Simulation summary

HSE06 predicts that PbCd$_2$Te$_3$ [Pmn2$_1$] has a lattice constant a of 4.601 Å, a lattice constant b of 15.81 Å, a lattice constant c of 6.398 Å, a density of 5.813 g/cm³ and a mean distance to the nearest neighbour of 2.868 Å.
HSE06 gives LaScGe$_2$O$_7$ [C2] a lattice constant a of 7.055 Å, a lattice constant b of 8.955 Å, a lattice constant c of 4.866 Å, a density of 4.846 g/cm³, a mean distance to the nearest neighbour of 1.829 Å and a β of the conventional cell of 100.4 °.
r2SCAN predicts that YN (yttrium nitride) [P6$_3$/mmc] has a lattice constant a of 4.019 Å, a lattice constant c of 4.904 Å, a density of 4.982 g/cm³, a mean distance to the nearest neighbour of 2.320 Å, a shortest distance from N to its first shell of neighbours of 2.320 Å and a longest distance from N to its first shell of neighbours of 2.452 Å. Measurements on YN (phase not stated) find a density of 5.9 g/cm³ (theoretical density, cubic).
r2SCAN gives Co4NbV3 [I4/mmm] a lattice constant a of 5.256 Å, a lattice constant c of 6.979 Å, a density of 8.295 g/cm³ and a mean distance to the nearest neighbour of 2.549 Å.
r2SCAN gives ScAlN$_2$ [R3m] (under biaxial strain of +1% in the (0001) plane) a lattice constant a of 3.291 Å, a lattice constant c of 16.16 Å, a density of 3.284 g/cm³, a mean distance to the nearest neighbour of 1.954 Å, a shortest distance from N to its first shell of neighbours of 1.888 Å and a longest distance from N to its first shell of neighbours of 2.141 Å.
HSE06 gives SrMgZnN$_2$ [I4mm] a lattice constant a of 3.618 Å, a lattice constant c of 12.37 Å, a density of 4.211 g/cm³, a mean distance to the nearest neighbour of 2.000 Å and a mean distance from Mg to its 5 nearest neighbours of 2.500 Å.
r2SCAN gives Al$_4$P$_2$AsSb [Amm2] (under biaxial strain of -0.75% in the (001) plane) a lattice constant a of 3.997 Å, a lattice constant b of 8.001 Å, a lattice constant c of 11.49 Å, a density of 3.314 g/cm³, a mean distance to the nearest neighbour of 2.423 Å and a shortest distance from P to its first shell of neighbours of 2.371 Å.
rVV10 gives InSbSeTe$_2$ [C2/m] a lattice constant a of 19.97 Å, a lattice constant b of 4.263 Å, a lattice constant c of 7.453 Å, a density of 6.015 g/cm³, a mean distance to the nearest neighbour of 2.912 Å and a β of the conventional cell of 96.62 °.
r2SCAN gives Be2ZnHgS4 [P-42m] (-0.5% biaxial strain in the (001) plane) a lattice constant a of 5.172 Å, a lattice constant c of 5.425 Å, a density of 4.718 g/cm³, a mean distance to the nearest neighbour of 2.219 Å, a shortest distance from Zn to its first shell of neighbours of 2.347 Å and a longest distance from Zn to its first shell of neighbours of 2.347 Å.
r2SCAN gives SrCaSn$_3$O$_8$ [Cm] a lattice constant a of 11.62 Å, a lattice constant b of 6.399 Å, a lattice constant c of 5.373 Å, a density of 5.428 g/cm³, a mean distance to the nearest neighbour of 2.106 Å and a β of the conventional cell of 110.4 °.
r²SCAN+D3(BJ) gives Bi$_2$Se$_2$IBr [Pm] a lattice constant a of 6.577 Å, a lattice constant b of 4.185 Å, a lattice constant c of 7.419 Å, a density of 6.366 g/cm³, a mean distance to the nearest neighbour of 2.922 Å and a mean distance from I to its 3 nearest neighbours of 3.255 Å.
r2SCAN predicts that Sn$_5$Ge$_4$Si [Imm2] (pressure: 4 GPa) has a lattice constant a of 4.217 Å, a lattice constant b of 4.220 Å, a lattice constant c of 29.95 Å, a density of 5.683 g/cm³, a mean distance to the nearest neighbour of 2.561 Å and a shortest distance from Sn to its first shell of neighbours of 2.590 Å.